compound, symmetry, system, theory, barrier height for electron injection from InP (HSE06) [eV], HSE06 hole injection barrier from InP [eV], minimum band offset relative to InP (HSE06) [eV]
NaLiTiF6, P312, "(10-10) surface, against: InP", "band alignment (HSE06, as a correction to r2SCAN+rVV10)", 1.31, 4.53, 1.31